Calculated properties

Compound; Case; Method; Volume [Å³/atom]
B2 CsBr; under 4 GPa; PBEsol+D3; 32